| Formula | Symmetry | Functional | Result |
|---|---|---|---|
| Cs<sub>2</sub>NaCuCl<sub>6</sub> | Fm-3m | r²SCAN+rVV10 | m*<sub>DOS</sub> (electrons) 1.6 m_0; conduction-band effective DOS at 300 K 4.9e+19 cm^-3; energy difference from the first conduction band to the next with the same spin 0.23 eV; m<sub>h</sub>* 2.5 m_0; valence band DOS mass 4.4 m_0; effective valence band density of states (300 K) 2.3e+20 cm^-3 |
| BSeF | P2<sub>1</sub>/m | r²SCAN+rVV10 | m*<sub>DOS</sub> (electrons) 2.3 m_0; conduction-band effective DOS at 300 K 8.6e+19 cm^-3; energy separation between the two lowest conduction bands 2.31 eV; m<sub>h</sub>* 0.76 m_0; valence band DOS mass 2.3 m_0; effective valence band density of states (300 K) 8.7e+19 cm^-3 |
| HfB<sub>2</sub>O<sub>5</sub> | P2<sub>1</sub>/c | DFT-r2SCAN | m*<sub>DOS</sub> (electrons) 2.8 m_0; conduction-band effective DOS at 300 K 1.2e+20 cm^-3; energy separation between the two lowest conduction bands 0.03 eV; m<sub>h</sub>* 4.6 m_0; valence band DOS mass 6.3 m_0; effective valence band density of states (300 K) 3.9e+20 cm^-3 |
| selenium monosulfide | C2 | r²SCAN+rVV10 | m*<sub>DOS</sub> (electrons) 2.1 m_0; conduction-band effective DOS at 300 K 7.6e+19 cm^-3; energy separation between the two lowest conduction bands 0.12 eV; m<sub>h</sub>* 1.0 m_0; valence band DOS mass 2.0 m_0; effective valence band density of states (300 K) 7.4e+19 cm^-3 |
| LaYGeCl<sub>2</sub> | P3m1 | r²SCAN+rVV10 | m*<sub>DOS</sub> (electrons) 1.1 m_0; conduction-band effective DOS at 300 K 3e+19 cm^-3; energy separation between the two lowest conduction bands 1.82 eV; m<sub>h</sub>* 1.5 m_0; valence band DOS mass 3.2 m_0; effective valence band density of states (300 K) 1.5e+20 cm^-3 |
| BaLaMnN4 | P21/m | DFT-r2SCAN | m*<sub>DOS</sub> (electrons) 2.6 m_0; conduction-band effective DOS at 300 K 1.1e+20 cm^-3; energy separation between the two lowest conduction bands 0.44 eV; m<sub>h</sub>* 2.8 m_0; valence band DOS mass 9.3 m_0; effective valence band density of states (300 K) 7.1e+20 cm^-3 |
| C<sub>14</sub>H<sub>8</sub>Mn<sub>2</sub>N<sub>12</sub>W | P-1 | r²SCAN+rVV10 | m*<sub>DOS</sub> (electrons) 3.4 m_0; conduction-band effective DOS at 300 K 1.6e+20 cm^-3; energy difference from the first conduction band to the next with the same spin 0.11 eV; m<sub>h</sub>* 11 m_0; valence band DOS mass 9.0 m_0; effective valence band density of states (300 K) 6.7e+20 cm^-3 |
| C<sub>6</sub>H<sub>14</sub>O<sub>6</sub> | P2<sub>1</sub> | r²SCAN+rVV10 | m*<sub>DOS</sub> (electrons) 3.3 m_0; conduction-band effective DOS at 300 K 1.5e+20 cm^-3; energy separation between the two lowest conduction bands 0.00 eV; m<sub>h</sub>* 4.5 m_0; valence band DOS mass 5.7 m_0; effective valence band density of states (300 K) 3.4e+20 cm^-3 |
| Tl2Np3SnS8 | R3m | r²SCAN+rVV10 | m*<sub>DOS</sub> (electrons) 13 m_0; conduction-band effective DOS at 300 K 1.1e+21 cm^-3; energy difference from the first conduction band to the next with the same spin 0.00 eV; m<sub>h</sub>* 1.2 m_0; valence band DOS mass 1.5 m_0; effective valence band density of states (300 K) 4.5e+19 cm^-3 |
| Li3OsBr8 | C222 | r²SCAN+rVV10 | m*<sub>DOS</sub> (electrons) 2.7 m_0; conduction-band effective DOS at 300 K 1.1e+20 cm^-3; energy difference from the first conduction band to the next with the same spin 0.14 eV; m<sub>h</sub>* 2.3 m_0; valence band DOS mass 4.6 m_0; effective valence band density of states (300 K) 2.5e+20 cm^-3 |
| Tl2TeI4Cl2 | C2/m | r²SCAN+rVV10 | m*<sub>DOS</sub> (electrons) 0.53 m_0; conduction-band effective DOS at 300 K 9.6e+18 cm^-3; energy separation between the two lowest conduction bands 0.79 eV; m<sub>h</sub>* 1.9 m_0; valence band DOS mass 4.6 m_0; effective valence band density of states (300 K) 2.5e+20 cm^-3 |
| Ba<sub>3</sub>GeO<sub>5</sub> | R3m | DFT-r2SCAN | m*<sub>DOS</sub> (electrons) 0.46 m_0; conduction-band effective DOS at 300 K 7.7e+18 cm^-3; energy separation between the two lowest conduction bands 0.78 eV; m<sub>h</sub>* 6.9 m_0; valence band DOS mass 10 m_0; effective valence band density of states (300 K) 8.1e+20 cm^-3 |
| CuInZrSe3 | P21/m | DFT-r2SCAN | m*<sub>DOS</sub> (electrons) 1.5 m_0; conduction-band effective DOS at 300 K 4.7e+19 cm^-3; energy separation between the two lowest conduction bands 0.19 eV; m<sub>h</sub>* 0.45 m_0; valence band DOS mass 0.44 m_0; effective valence band density of states (300 K) 7.3e+18 cm^-3 |
| tin(II) bromide iodide | P3m1 | r²SCAN+rVV10 | m*<sub>DOS</sub> (electrons) 0.45 m_0; conduction-band effective DOS at 300 K 7.7e+18 cm^-3; energy separation between the two lowest conduction bands 1.02 eV; m<sub>h</sub>* 1.0 m_0; valence band DOS mass 2.2 m_0; effective valence band density of states (300 K) 8.2e+19 cm^-3 |
| C6H6Br3N | P21/m | r²SCAN+rVV10 | m*<sub>DOS</sub> (electrons) 3.7 m_0; conduction-band effective DOS at 300 K 1.8e+20 cm^-3; energy separation between the two lowest conduction bands 0.28 eV; m<sub>h</sub>* 2.5 m_0; valence band DOS mass 2.8 m_0; effective valence band density of states (300 K) 1.2e+20 cm^-3 |
| C<sub>18</sub>H<sub>6</sub>Mn<sub>3</sub>O<sub>12</sub> | P2<sub>1</sub>/c | r²SCAN+rVV10 | m*<sub>DOS</sub> (electrons) 3.9 m_0; conduction-band effective DOS at 300 K 1.9e+20 cm^-3; energy difference from the first conduction band to the next with the same spin 0.00 eV; energy of the opposite-spin conduction band minimum above the CBM 0.10 eV; valence band DOS mass 19 m_0; effective valence band density of states (300 K) 2.1e+21 cm^-3 |
| C<sub>5</sub>H<sub>11</sub>F<sub>3</sub>N<sub>2</sub> | P-1 | r²SCAN+rVV10 | m*<sub>DOS</sub> (electrons) 4.6 m_0; conduction-band effective DOS at 300 K 2.5e+20 cm^-3; energy separation between the two lowest conduction bands 0.21 eV; m<sub>h</sub>* 39 m_0; valence band DOS mass 19 m_0; effective valence band density of states (300 K) 2.2e+21 cm^-3 |
| CrB<sub>6</sub>H<sub>16</sub> | P-1 | r²SCAN+rVV10 | m*<sub>DOS</sub> (electrons) 3.6 m_0; conduction-band effective DOS at 300 K 1.7e+20 cm^-3; energy difference from the first conduction band to the next with the same spin 2.97 eV; energy of the opposite-spin conduction band minimum above the CBM 0.42 eV; m<sub>h</sub>* 11 m_0; valence band DOS mass 7.7 m_0 |
| (CS<sub>2</sub>)(S<sub>12</sub>) | R-3m | r²SCAN+rVV10 | m*<sub>DOS</sub> (electrons) 0.65 m_0; conduction-band effective DOS at 300 K 1.3e+19 cm^-3; energy separation between the two lowest conduction bands 0.39 eV; m<sub>h</sub>* 3.1 m_0; valence band DOS mass 6.3 m_0; effective valence band density of states (300 K) 4e+20 cm^-3 |
| C4H6Cl4N2Te | P-1 | r²SCAN+rVV10 | m*<sub>DOS</sub> (electrons) 2.5 m_0; conduction-band effective DOS at 300 K 9.9e+19 cm^-3; energy separation between the two lowest conduction bands 0.11 eV; m<sub>h</sub>* 9.4 m_0; valence band DOS mass 7.4 m_0; effective valence band density of states (300 K) 5e+20 cm^-3 |
| LiPb<sub>2</sub>B<sub>5</sub>O<sub>10</sub> | P2<sub>1</sub>/m | DFT-r2SCAN | m*<sub>DOS</sub> (electrons) 0.73 m_0; conduction-band effective DOS at 300 K 1.6e+19 cm^-3; energy separation between the two lowest conduction bands 0.39 eV; m<sub>h</sub>* 2.4 m_0; valence band DOS mass 2.6 m_0; effective valence band density of states (300 K) 1.1e+20 cm^-3 |
| C26H20N2O2S4 | P-1 | r²SCAN+rVV10 | m*<sub>DOS</sub> (electrons) 9.0 m_0; conduction-band effective DOS at 300 K 6.8e+20 cm^-3; energy separation between the two lowest conduction bands 1.26 eV; m<sub>h</sub>* 4.1 m_0; valence band DOS mass 5.9 m_0; effective valence band density of states (300 K) 3.6e+20 cm^-3 |
| Bi2ZnF8 | C2/m | DFT-r2SCAN | m*<sub>DOS</sub> (electrons) 2.5 m_0; conduction-band effective DOS at 300 K 9.7e+19 cm^-3; energy separation between the two lowest conduction bands 0.27 eV; m<sub>h</sub>* 1.7 m_0; valence band DOS mass 3.0 m_0; effective valence band density of states (300 K) 1.3e+20 cm^-3 |
| Rb<sub>3</sub>Sc(PO<sub>4</sub>)<sub>2</sub> | P-3m1 | DFT-r2SCAN | m*<sub>DOS</sub> (electrons) 2.2 m_0; conduction-band effective DOS at 300 K 8e+19 cm^-3; energy separation between the two lowest conduction bands 0.19 eV; m<sub>h</sub>* 4.1 m_0; valence band DOS mass 11 m_0; effective valence band density of states (300 K) 8.5e+20 cm^-3 |
| C14H22 | P21/c | r²SCAN+rVV10 | m*<sub>DOS</sub> (electrons) 10 m_0; conduction-band effective DOS at 300 K 8e+20 cm^-3; energy separation between the two lowest conduction bands 0.00 eV; m<sub>h</sub>* 3.5 m_0; valence band DOS mass 3.5 m_0; effective valence band density of states (300 K) 1.6e+20 cm^-3 |
| orthorhombic bismuth titanate | Aea2 | DFT-r2SCAN | m*<sub>DOS</sub> (electrons) 2.7 m_0; conduction-band effective DOS at 300 K 1.1e+20 cm^-3; energy separation between the two lowest conduction bands 0.00 eV; m<sub>h</sub>* 5.2 m_0; valence band DOS mass 11 m_0; effective valence band density of states (300 K) 9.5e+20 cm^-3 |
| NaBiMnCl<sub>6</sub> | P-31c | r²SCAN+U+rVV10 | m*<sub>DOS</sub> (electrons) 2.0 m_0; conduction-band effective DOS at 300 K 7.3e+19 cm^-3; energy difference from the first conduction band to the next with the same spin 0.03 eV; m<sub>h</sub>* 25 m_0; valence band DOS mass 19 m_0; effective valence band density of states (300 K) 2.1e+21 cm^-3 |
| Ca3SmSb3 | Cc | r²SCAN+rVV10 | m*<sub>DOS</sub> (electrons) 3.8 m_0; conduction-band effective DOS at 300 K 1.9e+20 cm^-3; energy separation between the two lowest conduction bands 0.00 eV; m<sub>h</sub>* 0.27 m_0; valence band DOS mass 0.28 m_0; effective valence band density of states (300 K) 3.7e+18 cm^-3 |
| K<sub>2</sub>CuTaS<sub>4</sub> | Fddd | r²SCAN+rVV10 | m*<sub>DOS</sub> (electrons) 4.0 m_0; conduction-band effective DOS at 300 K 2e+20 cm^-3; energy separation between the two lowest conduction bands 0.00 eV; m<sub>h</sub>* 2.5 m_0; valence band DOS mass 5.7 m_0; effective valence band density of states (300 K) 3.4e+20 cm^-3 |
| C2H4CuN8O2 | P-1 | r²SCAN+rVV10 | m*<sub>DOS</sub> (electrons) 5.4 m_0; conduction-band effective DOS at 300 K 3.2e+20 cm^-3; energy difference from the first conduction band to the next with the same spin 0.01 eV; energy of the opposite-spin conduction band minimum above the CBM 2.38 eV; m<sub>h</sub>* 9.1 m_0; valence band DOS mass 7.6 m_0 |
| cesium thorate | C2/m | DFT-r2SCAN | m*<sub>DOS</sub> (electrons) 1.5 m_0; conduction-band effective DOS at 300 K 4.4e+19 cm^-3; energy separation between the two lowest conduction bands 0.61 eV; m<sub>h</sub>* 2.6 m_0; valence band DOS mass 5.5 m_0; effective valence band density of states (300 K) 3.3e+20 cm^-3 |
| KNaTl2Cl4 | P2/m | r²SCAN+rVV10 | m*<sub>DOS</sub> (electrons) 0.73 m_0; conduction-band effective DOS at 300 K 1.6e+19 cm^-3; energy separation between the two lowest conduction bands 0.47 eV; m<sub>h</sub>* 1.5 m_0; valence band DOS mass 1.6 m_0; effective valence band density of states (300 K) 5.2e+19 cm^-3 |